Ti2SbTe2 [No. 166], ultrathin sheet, 1L | HSEsol | near-Fermi-level density of states (DOS, window half-width ≈ 0.2 eV) 0.427 states/eV per atom
BaCu4Se3 [Cmcm], neutral Se vacancy (3-fold site), 32-atom cell, from the pure elements | HSE06 (remark: doubtful: it includes the strain energy of another functional's geometry) | E_f 2.5 eV
SrCaRu2O6 [No. 38], substitutional Cl impurity at the O site (ClO) (site 2 of 4), substitution level 1/18 | MS-PBEl | near-Fermi-level density of states (DOS, window half-width ≈ 0.4 eV) 0.612 states/eV per atom
CsNi2F6 [No. 141], neutral vacancy on the Cs sublattice (VCs), vs. pure elements, 36 atoms/cell | BEEF-vdW (remark: doubtful: it includes the strain energy of another functional's geometry) | E_f 5.4 eV
PdP2S6 [No. 5], ultrathin sheet, 1L | HSE06+D3 | mean nearest-neighbour distance 2.061 Å | geometric thickness (center to center of the outermost atoms) 3.159 Å | lattice parameter a 5.773 Å
BN [F-43m], Mn substituting for B, 1 in 27 | PBEsol (remark: doubtful: differences from other cells or methods may come from unequal k-meshes, smearings or other settings) | largest local spin magnetic moment μ_spin 2.833 Bohr magnetons
TaCo2Al [No. 225], substitutional Ca impurity at the Ta site (CaTa), substitution level 1/8 | r2SCAN | near-Fermi-level density of states (DOS, window half-width ≈ 0.4 eV) 0.283 states/eV per atom | spin polarization around the Fermi energy 88.80 % | total magnetization of the cell 13 Bohr magnetons | largest local spin magnetic moment μ_spin 1.085 Bohr magnetons
MgMnSn [No. 129], substitutional In impurity at the Sn site (InSn), substitution level 1/8 | r2SCAN+rVV10 | near-Fermi-level density of states (DOS, window half-width ≈ 0.4 eV) 0.440 states/eV per atom | spin polarization around the Fermi energy -27.07 % | total magnetization of the cell 30.78 Bohr magnetons | largest local spin magnetic moment μ_spin 4.051 Bohr magnetons
BaCoSi2 [No. 59], substitutional Ca impurity at the Ba site (CaBa), substitution level 1/8 | PET-MAD-S 1.6 (machine-learned potential) | substitutional energy 0.3 eV
Pt3PdNi2Si6 [Pmm2] | PBEsol | near-Fermi-level density of states (DOS, window half-width ≈ 0.4 eV) 0.270 states/eV per atom
Ca2TaIr4Ga3 [No. 21], substitutional Hg impurity at the Ga site (HgGa) (4-fold site), substitution level 1/9 | vdW-DF2 | substitutional energy 2.1 eV
Sc4RhAu2Ag [No. 166], (10-10)-oriented surface, 4.1-Å-thick slab | PBEsol | computed band gap 0.0 eV
CaAg5In [No. 119], neutral vacancy on the In sublattice (VIn), 28-atom host supercell | GAM | near-Fermi-level density of states (DOS, window half-width ≈ 0.4 eV) 0.357 states/eV per atom
CdGeTeO6 [No. 149] | MACE-MPA-0 (machine-learned potential) | V/N 13 Å³ per atom
Li4CuNBr2 [No. 71], substitutional Te impurity at the Br site (TeBr), substitution level 1/10 | HLE16 | total magnetization of the cell 0.997 Bohr magnetons | largest local spin magnetic moment μ_spin 0.168 Bohr magnetons
VNb2TaO8 [No. 44], (010)-oriented surface, 6.8-Å-thick slab | HSE06 (remark: not the ground state; doubtful: it includes the strain energy of another functional's geometry) | surface energy γ 0.5 J m⁻²